Calculated properties

PET-OMAD-S (machine-learned potential) predicts that trigonal Mg2CdP2 [P3m1] has a lowest optical phonon at the zone centre (negative if imaginary) of 109.7 cm⁻¹.
DSH predicts that tetragonal Ba3Ga2O6 [I4/mmm] has a calculated band gap of 3.8 eV.
r2SCAN gives orthorhombic Sr2ZnO3 [Immm] an electron effective mass of 0.35 m_e.
SOGGA11 predicts that tetragonal ScTiS [P4/nmm] has a formation energy of -1.2 eV/atom.